wurtzite-derived ZnTiN2 (010), 13.0 Å thick / r2SCAN meta-GGA / surface formation energy: 1.8 J m⁻²
LaRhPF in P4/nmm, (100) surface, 7.8 Å film / r2SCAN+SOC (remark: doubtful: it includes the strain energy of another functional's geometry) / surface formation energy: 1.1 J m⁻²
calcium lanthanum arsenide CaLa2As2 in P4/mbm, (100) surface plane, 4.0 Å thick / PET-OMat-S (machine-learned potential) / surface formation energy: 1.0 J m⁻²
intermetallic RhCoNiAl3 (110) in P4mm, 4.1 Å thick / BEEF-vdW (remark: doubtful: it includes the strain energy of another functional's geometry) / surface formation energy: 2.0 J m⁻²
BSi2As in I-42d, (110) surface, 9.0 Å film / LAK (remark: doubtful: it includes the strain energy of another functional's geometry) / surface formation energy: 1.7 J m⁻²
intermetallic PtZn3 (100) in Pmmn, 8.7 Å thick / optB88-vdW (remark: doubtful: it includes the strain energy of another functional's geometry) / surface formation energy: 1.3 J m⁻²
intermetallic Ni2CuAl3 (110) in P4/mmm, 8.2 Å thick / SevenNet-l3i5 (machine-learned potential) / surface formation energy: 1.4 J m⁻²
intermetallic BaZnIn3 (100) in I4mm, 9.4 Å thick / PET-OMat-S (machine-learned potential) / surface formation energy: 0.5 J m⁻²
lanthanum niobium oxide LaNbO4 in Cmc21, (010) surface plane, 14.6 Å thick / r2SCAN+D3(BJ) / surface formation energy: 0.9 J m⁻²
intermetallic Cu2Al (10-10) in P-3m1, 10.7 Å thick / PET-OMAD-S (machine-learned potential) / surface formation energy: 1.6 J m⁻²
intermetallic Ta2VFe (110) in Fm-3m, 10.8 Å thick / HSE06 hybrid DFT (remark: doubtful: it includes the strain energy of another functional's geometry) / surface formation energy: 2.8 J m⁻²
Ru3Pt2Ni in P3m1, (11-20) surface, 6.8 Å film / DFT (PBEsol) / surface formation energy: 2.9 J m⁻²
Mg2Au3Cu in Cmmm, (010) surface, 6.7 Å film / r2SCAN meta-GGA / surface formation energy: 1.0 J m⁻²
Mg6In2N in Fm-3m, (111) surface, 10.2 Å film / DFT (PBEsol) / surface formation energy: 0.7 J m⁻²
intermetallic Sc5PtAu4 (101) in P4/mmm, 9.9 Å thick / DFT (PBEsol) / surface formation energy: 1.6 J m⁻²
intermetallic CaY8 (110) in I4/mmm, 22.6 Å thick / PET-MAD-S 1.6 (machine-learned potential) / surface formation energy: 1.1 J m⁻²
intermetallic RhZn2Ga (0001) in P63/mmc, 11.9 Å thick / DFT-LDA (remark: doubtful: it includes the strain energy of another functional's geometry) / surface formation energy: 1.3 J m⁻²
intermetallic Pt5Al (110) in P4/mmm, 9.8 Å thick / EAM (force field) / surface formation energy: 2.0 J m⁻²
intermetallic ZrIn3 (100) in I4/mmm, 6.3 Å thick / DFT (PBEsol) / surface formation energy: 1.3 J m⁻²
HfZr4Zn in P4/mmm, (110) surface, 6.6 Å film / PET-OMat-S (machine-learned potential) / surface formation energy: 1.5 J m⁻²
Sc3Se in Cmcm, (001) surface, 16.9 Å film / HSE06 hybrid DFT (remark: doubtful: it includes the strain energy of another functional's geometry) / surface formation energy: 1.5 J m⁻²
intermetallic Y3Sn7 (100) in Cmmm, 6.5 Å thick / r2SCAN meta-GGA (remark: doubtful: the cells may differ in a second way, such as a distortion that only some of them made, so their differences needn't come from the stated change) / surface formation energy: 0.9 J m⁻²
Cd5S3Se2 (010) in Cm, 4.2 Å thick / optB88-vdW (remark: doubtful: it includes the strain energy of another functional's geometry) / surface formation energy: 0.5 J m⁻²
CuHfNS (11-20) in R-3m, 3.6 Å thick / r2SCAN meta-GGA / surface formation energy: 1.2 J m⁻²